Calculated properties

* ordered Ta0.5Nb0.5P(100) slab (space group Imm2), 6.6 Å thick: PET-OMat-S+D3(BJ) (machine-learned potential) specific surface energy 3.29 J m-2
* β-Sn3N4(0001) slab, 8.7 Å thick: PBE+D3(BJ) (remark: doubtful: it includes the strain energy of another functional's geometry) specific surface energy 1.66 J m-2